PdCu (R3̄m, rhombohedral)
functional: HSE06
remark: doubtful: it includes the strain energy of another functional's geometry
ΔE relative to the CsCl-type structure: 35.16 meV/atom

VNi (Pmma, orthorhombic)
functional: MEAM (force field)
ΔE relative to the CsCl-type structure: 49.25 meV/atom

TiBi (P6₃/mmc, hexagonal), started as P63/mmc
functional: HSE06
remark: doubtful: it includes the strain energy of another functional's geometry
ΔE relative to the CsCl-type structure: -150.8 meV/atom